Computed values

ilmenite-type NaNbO3 (R-3), (0001) surface by r2SCAN+rVV10 => ionisation energy 5.6 eV
Ti3AlH (Pm-3m), no spin by r2SCAN => average volume per atom 13 A^3/atom
trigonal BiCuTe2 (No. 156) by r2SCAN+rVV10, harmonic => lowest Γ-point optical phonon frequency (r2SCAN, negative if imaginary) 41 cm-1, highest Γ-point phonon frequency without LO-TO splitting (r2SCAN) 162 cm-1, lowest r2SCAN vibrational frequency among modes that double the unit cell (negative for an imaginary mode) 14 cm-1, softest unstable phonon frequency calculated with the r2SCAN functional (negative, or 0 if there is none) 0 cm-1, highest r2SCAN phonon frequency 164 cm-1, r²SCAN mean phonon frequency 96 cm-1
tetragonal Ag2CdSiS4 (No. 82) by r2SCAN+rVV10 => ΔEf -0.6 eV per atom